DFT results

## rhombohedral Hf<sub>6</sub>N [R-3]
r²SCAN results
net magnetization: 0.00 μ_B/atom

## L10 TiGa
r²SCAN results
net magnetization: 0.00 μ_B/atom